{"formula": "HfO2 (hafnium(IV) oxide)", "sg": "Pca21, no. 29", "case": "fluorine replacing oxygen complexed with titanium replacing hafnium, charge 0, spin 1/2, on the O site with 3 Hf at a mean 2.10 Å, about C1 symmetry, nucleus: O with 1 Ti at 2.09 Å and 3 Hf at 2.11 to 2.22 Å, 2.09 Å from the atom with the most spin", "xc": "HSE06 hybrid DFT", "remark": "the electron may be partly the host's own", "¹⁷O hyperfine coupling (A_xx + A_yy + A_zz)/3 [MHz]": 1.71, "anisotropic part b of the ¹⁷O hyperfine interaction (A∥ = a_iso + 2b) [MHz]": -2.92, "nuclear quadrupole coupling constant of ¹⁷O [MHz]": -0.80, "quadrupolar asymmetry parameter η_Q": 0.61, "net unpaired spin inside the atomic Voronoi polyhedron [electrons]": 0.019, "p-orbital spin population in the atom's PAW sphere [electrons]": 0.004}